{"formula": "SrN₃I", "sg": "P2₁/m", "xc": "HSE06+BSE", "binding energy of the lowest direct exciton [eV]": 1.063, "refractive index at 589 nm with excitons": 2.122}
{"formula": "MgAg₂PbS₄", "sg": "P4̄2m", "xc": "PET-OMAD-S (machine-learned potential)", "lowest optical phonon at the zone centre (negative if imaginary) [cm⁻¹]": 40.68, "mean lattice thermal conductivity at 300 K [W/(m K)]": 1.681, "lattice thermal conductivity across the c axis at 300 K [W/(m K)]": 1.695, "lattice thermal conductivity along the c axis at 300 K [W/(m K)]": 1.653, "mean lattice thermal conductivity at 300 K with a single isotope of each element [W/(m K)]": 1.687}
{"formula": "Ti₃RuCN₃", "sg": "Pmm2", "xc": "r2SCAN", "calculated band gap [eV]": 0.00}
{"formula": "AgHg₂InSe₄", "sg": "I4̄2m", "xc": "r2SCAN", "lowest optical phonon at the zone centre (negative if imaginary) [cm⁻¹]": 20.38}